crystal & symmetry & system & functional & remark & result \\
\hline
saturated AlN(10$\bar{1}$0) with one Al–NH$_{2}$ bond per topmost Al and one N–H bond per topmost N & - & band of the symmetric N-H stretch of NH2 bonded to Al and Hf (one mode per cell) at the reacting site after the step N-H* + HfCl4 → N-HfCl3* + HCl, 0.9 nm² cell & DFT (PBEsol) & not checked against measurements; the product may have lower forms & infrared intensity (per cell, field normal to the surface) 2.3 km/mol \\
HfCl$_{4}$ on a suspended single layer of WS$_{2}$ & - & coverage 0.72 per nm², intact & r2SCAN+rVV10 & - & net Bader charge on the adsorbate -0.01 e; vacuum level shift on adsorption 0.04 eV \\
the gas-phase dissociative electron attachment e⁻ + AsOBr2 → AsBr2⁻ + O & - & - & r2SCAN-D4//ωB97X-D3(BJ) & not checked against measurements; a ground state's spin is unsure & thermochemical threshold energy at 0 K 1.83 eV \\
Mo(110)/a-Al$_{2}$O$_{3}$/Mo(110) & - & mean line of the regular O atoms 3 to 5.5 Å from the metal in the amorphous Al2O3 in a stack & r2SCAN ΔSCF & one small model of the interface; the stack has a lower, rebuilt form; the oxide's binding energies are probably too high & core-level O 1s binding energy (from the Fermi level, calibrated to one measured line) 531.53 eV \\
amorphous In-Ga-Zn-O (In:Ga:Zn = 1:3:6) & - & Ga atom (neighbours O at 1.81, 1.84, 1.86 and 1.86 Å; nearest metal Zn at 2.89 Å), defect-free, quenched sample 1 & r2SCAN meta-GGA & not checked against measurements; a learned potential made the glass & initial-state Ga 1s binding-energy shift (relative to its element's mean in the defect-free film) -0.37 eV \\
Si dangling bond (backed by three N) with added O near the interface of SiO2 on Si3N4 & - & 2.0 Å into the amorphous Si3N4 from interface 1 & TASK & one site in one model; shallow levels aren't counted; a lower structure may be missing; the defect moves or rebonds away from this site & stable charge with the Fermi level at the VBM of amorphous Si3N4 0.00 e; stable charge with the Fermi level at the CBM of amorphous Si3N4 -1 e \\
HCN(a) → CH(a) + N(a) on the Ru(0001) facet & - & - & rev-vdW-DF2 & not checked against measurements & reaction energy (each species adsorbed separately) -1.10 eV \\
Si(001)-(2×1) with no spectator adsorbates around the reaction site & - & reaction PH2* → PH* + H* (decomposition of an adsorbed fragment; the group's H moves to a surface Si atom that is two bonds from its site, and its P atom bonds to a surface Si atom that is two bonds from its site) at the two atoms of one dimer (Ge-PH2 and Ge-H), 2.36 nm² cell & RPBE//r2SCAN+rVV10 & not checked against measurements; a bare dimer is flat rather than buckled in some state & reaction energy -0.13 eV; reaction energy (to the product, at the best site found) -0.54 eV \\
hydroxylated α-Al$_{2}$O$_{3}$(0001) surface with 15.3 bridging OH groups per nm² & - & band of the symmetric Si-Cl stretch of Cl bonded to Si (mixed with the motion of the slab's own bonds; skeletal bend at Si bonded to three Cl and O; one mode per cell) at the reacting site after the step O-H* + SiCl4 → O-SiCl3* + HCl, 1.4 nm² cell & DFT (PBEsol) & the product may have lower forms & mean length of the stretching bonds 2.069 Å \\
gaseous CH2Cl & - & name: chloromethyl radical & ωB97M-V//ωB97X-D3(BJ) & not checked against measurements & vertical ionization energy 8.79 eV; vertical electron affinity 0.02 eV; anion vertical detachment energy 1.62 eV \\
amorphous SiO$_{2}$ with a surface OH density of 4.1 nm⁻² & - & band of the rock of CH3 bonded to Si (mixed with the antisymmetric Si-C stretch of CH3 bonded to Si; motion of the slab's own bonds; the 3rd highest in wavenumber of 3 such; 3 modes per cell) at the reacting site after the step O-H* + SiMe3Cl → O-SiMe3* + HCl, 1.5 nm² cell & rev-vdW-DF2 & such values missed their lab check in r2SCAN+rVV10; one small patch, and a learned potential made the glass; the product may have lower forms; less sure, as it couples to atoms that were held & harmonic wavenumber (intensity-weighted mean) 661 cm-1 \\
monoclinic HfO2 & P21/c & interstitial Au, in its lowest form at each charge & HSE06 hybrid DFT & not checked against measurements & lowest principal value of the elastic dipole (positive if it expands the crystal) (charge +3, Fermi level at the valence band top) 12.0 eV; middle principal value of the elastic dipole (positive if it expands the crystal) (charge +3, Fermi level at the valence band top) 21.9 eV; highest principal value of the elastic dipole (positive if it expands the crystal) (charge +3, Fermi level at the valence band top) 24.1 eV \\
TaSi$_{2}$ & P6$_{2}$22, hexagonal & disorder due to antisite defects, long-range order parameter 0.50, where 1 is ordered and 0 random & r2SCAN on PBEsol geometries & the lattice partly rebuilt itself on relaxing; a cell changed shape, which a film might not allow & rough share of the projected density of states at the Fermi level (on Ta) 78 %; rough share of the projected density of states at the Fermi level (on Si) 22 % \\
fcc Cu(110) under a thin melt-quenched SiO2 layer & - & layer of 39 atoms per nm², mean of 2 samples, 108 Å² surface cell & r2SCAN + Boltzmann transport & this method missed its lab check; a learned potential made the layer & diffuseness 1 - p of electron scattering (share of drift momentum lost, 0 if specular) 0.357; added resistivity times thickness per surface of a thick film (averaged over current directions) 4.70 μΩ cm nm; added resistivity times thickness per surface of a thick film (current along [1-10]) 4.48 μΩ cm nm; added resistivity times thickness per surface of a thick film (current along [001]) 4.92 μΩ cm nm \\
Cu & Fm$\bar{3}$m, cubic & O adatom on the (111) surface, unreconstructed, with the B step (close-packed, with a triangular microfacet), on the vicinal (332) surface with terraces 11.7 Å wide, one O per 7.6 Å of step, with O in the terrace's middle, in an fcc hollow, bonded to 3 Cu of the terrace & DFT (PBEsol) & - & height above the unrelaxed terrace 1.11 Å; shortest O-Cu distance 1.87 Å \\
interstitial oxygen in amorphous indium gallium zinc oxide (In:Ga:Zn = 1:2:1) & - & at a site where it rests at charge 0 as a peroxide ion, with O bonded to Zn at 2.04 Å, Zn at 2.04 Å, Zn at 2.05 Å, and O bonded to Ga at 2.01 Å, In at 2.20 Å & HSE06 hybrid DFT & a learned potential made the glass; not checked against measurements, and a related check on crystals missed; the RPA puts such levels lower in energy; one site in one model; includes a lasting rearrangement of the glass & transition level below conduction band (0/-2) 1.12 eV \\
ZrO$_{2}$ (polar orthorhombic Pca2₁) doped with Gd on 6.25% of the cation sublattice and charge-balanced by vacancies on 1.56% of O sites & - & (111) film at -1% biaxial strain, one quasi-random Zr30Gd2O63 cell, single domain, axis 1 the long one and 3 along the polarization as counted from fluorite & DFT (PBEsol) & not checked against measurements; functionals disagree widely & piezoelectric constant d33,f of a clamped film (along its normal) -1.83 pm/V \\
gas-phase reaction IrI3 → IrI2 + I & - & - & ωB97M(2)//PBE0-D3(BJ) & not checked against measurements; a ground state's spin is unsure; spin-orbit coupling is treated only roughly & reaction enthalpy at 298 K 178.1 kJ/mol \\
the gas-phase reaction SiBr2Cl2 → SiBr2Cl + Cl & - & - & CCSD(T)//PBE0-D3(BJ) & not checked against measurements & reaction enthalpy at 298 K 441.0 kJ/mol \\
gas-phase dissociation SiH(NMe2)3⁺ → SiH(NMe2)2 + NMe2⁺ & - & - & ωB97M-V//ωB97X-D3(BJ) & not checked against measurements; a ground state's spin is unsure; the ion is taken intact, though it has a lower isomer & dissociation energy at 0 K 5.59 eV \\
gaseous SnH3(NiPr2) & - & name: (diisopropylamido)trihydridotin & B2GP-PLYP-D3(BJ)//ωB97X-D3(BJ) & not checked against measurements & vertical ionization energy 7.56 eV; adiabatic ionization energy 7.10 eV \\
Mo & Im$\bar{3}$m, cubic & N in an interstitial position, most stable site, N next to 6 Mo, N taken from NH3 with release of H2 & PBEsol on rescaled r2SCAN geometries & the same calculation in r2SCAN missed its lab check on heats of solution & solution energy (without zero-point energy) 1.52 eV; solution energy (with zero-point energy from r2SCAN) 1.11 eV \\
wurtzite-type GaN with lanthanum substituted on 16.7% of the cation sites & - & (0001) film at +3% biaxial strain, one quasi-random Ga40La8N48 cell, single domain & DFT (PBEsol) & not checked against measurements & elastic constant C11 214 GPa; elastic constant C12 87 GPa; elastic constant C13 87 GPa; elastic constant C33 244 GPa; elastic constant C44 69 GPa \\
the aqueous conversion of [Fe(C5HF6O2)(H2O)4]²⁺ (octahedral, sextet, ligand bound by 2 carbonyl O) to [Fe(C5HF6O2)(H2O)5]²⁺ (octahedral, sextet, ligand bound by 1 carbonyl O) & - & balanced by liquid water; ligand, in any protonation state: hexafluoroacetylacetonate & PBE0-D3(BJ)/SMD//B3LYP-D4 with no outer waters & not checked against measurements & standard Gibbs energy change at 25 °C 25.9 kJ/mol \\
hydroxylated monoclinic ZrO2(-111), with 4.5 bridging OH per nm² & - & reaction Mo(NMe2)4 → Mo(NMe2)3* + NMe2* (with further changes of bonds; Mo(NMe2)4 = tetrakis(dimethylamido)molybdenum), 1.33 nm² cell & rev-vdW-DF2//r2SCAN+rVV10 & not checked against measurements; other bonds change too & reaction energy (from the separated reactants to the adsorbed products) -2.73 eV \\
InGaZnO$_{4}$ with an amorphous structure & - & Ga atom (bonded to 4 O; 3.50 Å from the defect) at an O vacancy (charge +2; the missing O was bonded to 1 In, 1 Ga and 2 Zn; nearest metals Ga at 2.0 Å, Zn at 2.1 Å, Zn at 2.2 Å, In at 2.4 Å and Ga at 3.5 Å) & HSE06 on r2SCAN geometries & such values missed their lab check; a learned potential made the glass; the sign means little, as η is near 1 & quadrupole coupling C_Q of ⁷¹Ga 13.2 MHz \\
an isolated pair of neutral Cd and I atoms & - & lowest electronic state found, classical scattering by the repulsive part of the potential, by centre-of-mass energy & scalar-relativistic Hartree-Fock & not checked against measurements & momentum-transfer cross section (at 100 eV) 5.61 Å²; momentum-transfer cross section (at 300 eV) 3.66 Å²; momentum-transfer cross section (at 1000 eV) 2.08 Å²; momentum-transfer cross section (at 3000 eV) 1.12 Å² \\
an isolated pair of neutral Y and Pt atoms & - & lowest electronic state found, head-on collision, by centre-of-mass energy & scalar-relativistic ωB97M-V & not checked against measurements; lacks spin-orbit coupling, which matters here & distance of closest approach (at 1 eV) 1.777 Å; distance of closest approach (at 3 eV) 1.721 Å; distance of closest approach (at 10 eV) 1.594 Å; distance of closest approach (at 30 eV) 1.416 Å; distance of closest approach (at 100 eV) 1.178 Å \\
gas-phase reaction Hf(NHMe)(OMe)3 → HfH(OMe)3 + HN=CH2 & - & - & PBE0-D3(BJ) & not checked against measurements; the saddle lies below the separated products & activation enthalpy at 298 K (one step) 183.6 kJ/mol; activation entropy at 298 K and 1 bar (one step) -28 J/(mol K) \\
gas-phase EI fragmentation RuOBr$_{3}$ + e⁻ → [RuBr$_{3}$]⁺ + O + 2e⁻ & - & - & CCSD(T)//ωB97X-D3(BJ) & not checked against measurements; some of this molecule's thresholds have a large triples correction; a ground state's spin is unsure & thermochemical threshold energy at 0 K 13.45 eV \\
gaseous Ti(NEt2)2⁻ & - & doublet, anion of: bis(diethylamido)titanium & ωB97X-D3(BJ) & - & zero-point energy 7.500 eV \\
an isolated pair of neutral Ne and Co atoms & - & lowest electronic state found, relative to the separate atoms & scalar-relativistic CCSD(T) & not checked against measurements & interaction energy (0.15 Å apart) 9277.2 eV; interaction energy (0.2 Å apart) 5264.3 eV; interaction energy (0.25 Å apart) 3294.6 eV; interaction energy (0.3 Å apart) 2222.9 eV; interaction energy (0.35 Å apart) 1525.5 eV; interaction energy (0.4 Å apart) 1044.0 eV \\